{"compound": "UO3", "space_group": "Pm-3m", "system": "W on U's site", "method": "r2SCAN with HSE06 band edges", "remark": "further charges may be stable; The perfect crystal gains by a distortion that a defect or a carrier set off in another calculation, so it is probably unstable at 0 K, and these numbers are for the undistorted form", "trap level E_t − E_v (+3/+1) [eV]": 0.97, "trap depth E_c − E_t (+3/+1) [eV]": 2.28, "trap level E_t − E_v (+1/0) [eV]": 1.25, "trap depth E_c − E_t (+1/0) [eV]": 1.99}
{"compound": "Sr₂Zn₂O₂TeS", "space_group": "P3m1", "method": "HSE06+SOC", "Seebeck coefficient S (undoped, DOS scattering, 600 K) [uV/K]": -498}
{"compound": "Cs₂ReCl₆", "space_group": "Fm3̄m", "method": "r2SCAN+SOC", "μ_orb of Re (spins ∥ c) [μ_B]": -0.111, "μ_orb of Cl (spins ∥ c) [μ_B]": 0.010, "Re orbital magnetic moment (spin quantization axis along [110]) [μ_B]": -0.114, "Cl orbital magnetic moment (spin quantization axis along [110]) [μ_B]": 0.010}
{"compound": "Hf₂Au₂Zn₁₅", "space_group": "R3̄m", "method": "DFT (r2SCAN)", "absolute value of eQV_zz/h at the gold nucleus [MHz]": 50.6, "maximum gold nuclear quadrupole resonance (NQR) frequency [MHz]": 25.3}
{"compound": "Ba₃Sr₄O₇", "space_group": "Immm", "system": "Cl(O) center, 4j site at (0.5, 0, 0.36), most favorable growth conditions for the defect", "method": "r2SCAN with HSE06 band edges", "remark": "further charges may be stable", "E_form (E_F at midgap) [eV]": -0.15}
{"compound": "RaOsF₆", "space_group": "R3̄m", "method": "DFT (r2SCAN)", "zz component of the Os electric-field-gradient tensor in its principal axis system [×10²¹ V/m²]": -51.1, "osmium electric field gradient (EFG) asymmetry parameter": 0.00, "absolute value of eQV_zz/h at the osmium nucleus [MHz]": 1063, "maximum osmium nuclear quadrupole resonance (NQR) frequency [MHz]": 531}
{"compound": "Sc₃Zr₃FeBi₂", "space_group": "P6̄2m", "method": "DFT (r2SCAN)", "universal elastic anisotropy index": 0.24}
{"compound": "BaMo₃(BO₃)₄", "space_group": "C2", "method": "r2SCAN+U", "root-mean-square displacement of barium atoms along a at 298 K [Å]": 0.085, "√⟨u_b²⟩ of Ba at 298 K [Å]": 0.081, "298 K rms displacement ⟨u_c²⟩^(1/2) of barium atoms [Å]": 0.088, "root-mean-square displacement of molybdenum atoms along a at 298 K [Å]": 0.063, "√⟨u_b²⟩ of Mo at 298 K [Å]": 0.058, "298 K rms displacement ⟨u_c²⟩^(1/2) of molybdenum atoms [Å]": 0.060}